Formula, Symmetry, Theory, Result
La2Ni3Al5, Cmc21, DFT (r2SCAN), resistivity times mean free path along worst axis 39.6 ×10⁻¹⁶ Ω m²
CaZn₄Al₂, I4/mmm, DFT (r2SCAN), width of hyperbolic range 0.00 eV; mean interband ε2 from 800 to 2500 nm 55
Sc₄NiIr₂, R3̄m, DFT (r2SCAN), states at Fermi level with spin-orbit coupling 0.55 per eV per atom; cohesive energy with spin-orbit coupling 5.60 eV/atom
Sr₂ZnO₃, C2/c, DFT (r2SCAN), elastic constant (C11) 98.5 GPa; elastic constant (C12) 63.0 GPa; elastic constant (C13) 66.9 GPa; elastic constant (C22) 202 GPa; elastic constant (C23) 65.0 GPa; elastic constant (C33) 181 GPa